Computed values

* MgZrAl [P-62m, No. 189]: DFT (PBEsol) bulk modulus B0 86 GPa